Computed values

## Si, complex of an interstitial H atom and Sn on a lattice site (H_i–Sn_Si), N↑ − N↓ equivalent to 0 μB at q = +1 and 1 μB at q = 0, higher-lying local minimum at q = +1
HSE results
remark: one charge is never the lowest (negative U); such values missed their lab check
emission width at 0 K (electron capture at charge +1): 0.11 eV

## β-N4Si3, complex of a vacant N site and a Si-on-N antisite defect (VN–SiN), at N sites with 3 Si neighbors (average 1.73 Å) and 3 Si neighbors (average 1.74 Å), spin moment 0 μB in the +2 charge state and 1 μB in the +1 charge state, with the +1 charge state in a metastable structure
r²SCAN results
remark: such values missed their lab check
emission width at 0 K (electron capture at charge +2): 0.53 eV
emission width at 0 K (hole capture at charge +1): 0.53 eV

## α-quartz SiO2 (P3221), vacancy of O, net spin 1 μB at charge +1 and 0 μB at charge 0, in a metastable form at charge +1
HISS results
remark: one charge is never the lowest (negative U); such values missed their lab check
emission width at 0 K (electron capture at charge +1): 0.85 eV

## β-Ga2O3, C substitutional on O (CO), 4-fold Ga-coordinated O site, mean distance 2.01 Å, total magnetic moment 1 μB for q = -1 and 0 μB for q = -2, metastable configuration for q = -1
r²SCAN results
remark: the host also self-traps holes; such values missed their lab check
emission width at 0 K (hole capture at charge -2): 0.48 eV

## 4H-CSi, vanadium substitutional on Si, Si_k site, net magnetic moment 1 μB when the charge is 0 and 2 μB when it is -1
r²SCAN results
remark: such values missed their lab check
emission width at 0 K (electron capture at charge 0): 0.40 eV
emission width at 0 K (hole capture at charge -1): 0.41 eV

## sinoite (N2OSi2), vacant Si site (VSi), N↑ − N↓ equivalent to 0 μB at q = 0 and 1 μB at q = -1, higher-lying local minimum at q = 0
r²SCAN results
remark: a lower electronic state was found; one charge is never the lowest (negative U); such values missed their lab check
emission width at 0 K (electron capture at charge 0): 0.43 eV

## baddeleyite-type HfO2, Ir substitutional on Hf (IrHf), net magnetization 1 μB (q = 0), 0 μB (q = -1)
r²SCAN results
remark: such values missed their lab check
emission width at 0 K (electron capture at charge 0): 0.49 eV

## monoclinic HfO4Zr (Pc), Pt substitutional on Hf (PtHf), N↑ − N↓ equivalent to 1 μB at q = -1 and 0 μB at q = -2, higher-lying local minimum at q = -2
r²SCAN results
remark: such values missed their lab check
emission width at 0 K (electron capture at charge -1): 0.50 eV